Calculated properties

gaseous HfCl3(NiPr2)⁻, doublet, anion of: trichloro(diisopropylamido)hafnium
functional: ωB97X-D3(BJ)
shortest Hf–Cl bond length (central atom to ligand): 2.438 Å
longest Hf(center)–Cl(ligand) distance: 2.454 Å
d(Hf–N): 2.034 Å
smallest ∠(Cl–Hf–Cl): 96 deg
maximum Cl–Hf–Cl valence angle: 143 deg
smallest ∠(Cl–Hf–N): 98 deg

gaseous HfCl4(PMe3)⁻, doublet, anion of: tetrachloro(trimethylphosphine)hafnium
functional: ωB97X-D3(BJ)
shortest Hf–Cl bond length (central atom to ligand): 2.439 Å
longest Hf(center)–Cl(ligand) distance: 2.479 Å
d(Hf–P): 2.661 Å
smallest ∠(Cl–Hf–Cl): 93 deg
maximum Cl–Hf–Cl valence angle: 152 deg
smallest ∠(Cl–Hf–P): 79 deg

gaseous HfCl4(PMe3)⁺, doublet, cation of: tetrachloro(trimethylphosphine)hafnium
functional: ωB97X-D3(BJ)
shortest Hf–Cl bond length (central atom to ligand): 2.289 Å
longest Hf(center)–Cl(ligand) distance: 2.328 Å
d(Hf–P): 3.358 Å
smallest ∠(Cl–Hf–Cl): 107 deg
maximum Cl–Hf–Cl valence angle: 111 deg
smallest ∠(Cl–Hf–P): 68 deg

gaseous HfCl4(PH3), name: tetrachloro(phosphine)hafnium
functional: ωB97X-D3(BJ)
shortest Hf–Cl bond length (central atom to ligand): 2.338 Å
longest Hf(center)–Cl(ligand) distance: 2.350 Å
d(Hf–P): 2.793 Å
smallest ∠(Cl–Hf–Cl): 100 deg
maximum Cl–Hf–Cl valence angle: 117 deg
smallest ∠(Cl–Hf–P): 79 deg

gaseous HfCl3(OMe)⁻, doublet, anion of: trichloro(methoxo)hafnium
functional: ωB97X-D3(BJ)
shortest Hf–Cl bond length (central atom to ligand): 2.437 Å
longest Hf(center)–Cl(ligand) distance: 2.448 Å
d(Hf–O): 1.949 Å
smallest ∠(Cl–Hf–Cl): 93 deg
maximum Cl–Hf–Cl valence angle: 150 deg
smallest ∠(Cl–Hf–O): 91 deg

gaseous HfCl4(OH2)
functional: PBE0-D3(BJ)
shortest Hf-Cl distance, centre to ligand: 2.318 Å
r_max(Hf–Cl), central atom to ligand: 2.354 Å
coordination bond length Hf-O, central atom to ligand: 2.346 Å
q(Hf) of the central atom, IAO: 1.24 e
central-atom Hf charge from Bader charge analysis: 2.49 e

gaseous HfCl2(NH3)⁻, doublet, anion of: amminedichlorohafnium
functional: ωB97X-D3(BJ)
shortest Hf–Cl bond length (central atom to ligand): 2.396 Å
longest Hf(center)–Cl(ligand) distance: 2.485 Å
d(Hf–N): 2.553 Å
angle between two Hf–Cl bonds: 134 deg
smallest ∠(Cl–Hf–N): 74 deg
largest chlorine–hafnium–nitrogen bond angle: 152 deg

gaseous HfCl3(dmp)⁻, doublet, anion of: trichloro(3-dimethylaminopropyl)hafnium
functional: ωB97X-D3(BJ)
shortest Hf–Cl bond length (central atom to ligand): 2.430 Å
longest Hf(center)–Cl(ligand) distance: 2.503 Å
distance between the central Hf atom and a coordinating C atom: 2.289 Å
d(Hf–N): 2.495 Å
smallest ∠(C–Hf–Cl): 93 deg
largest carbon–hafnium–chlorine bond angle: 148 deg

gaseous HfCl4(OMe2)⁺, doublet, cation of: tetrachloro(dimethyl ether)hafnium
functional: ωB97X-D3(BJ)
shortest Hf–Cl bond length (central atom to ligand): 2.289 Å
longest Hf(center)–Cl(ligand) distance: 2.461 Å
d(Hf–O): 2.145 Å
smallest ∠(Cl–Hf–Cl): 63 deg
maximum Cl–Hf–Cl valence angle: 124 deg
smallest ∠(Cl–Hf–O): 85 deg

gaseous HfCl4(NMe3)⁺, doublet, in loosely held pieces, cation of: tetrachloro(trimethylamine)hafnium
functional: ωB97X-D3(BJ)
smallest Hf–Cl separation: 2.294 Å
d(Hf–N): 4.161 Å

gaseous HfCl3(NEt2)⁻, doublet, anion of: trichloro(diethylamido)hafnium
functional: ωB97X-D3(BJ)
shortest Hf–Cl bond length (central atom to ligand): 2.437 Å
longest Hf(center)–Cl(ligand) distance: 2.452 Å
d(Hf–N): 2.039 Å
smallest ∠(Cl–Hf–Cl): 97 deg
maximum Cl–Hf–Cl valence angle: 144 deg
smallest ∠(Cl–Hf–N): 97 deg

gaseous HfCl4(OH2)⁺, doublet, cation of: aquatetrachlorohafnium
functional: ωB97X-D3(BJ)
shortest Hf–Cl bond length (central atom to ligand): 2.275 Å
longest Hf(center)–Cl(ligand) distance: 2.458 Å
d(Hf–O): 2.210 Å
smallest ∠(Cl–Hf–Cl): 64 deg
maximum Cl–Hf–Cl valence angle: 130 deg
smallest ∠(Cl–Hf–O): 84 deg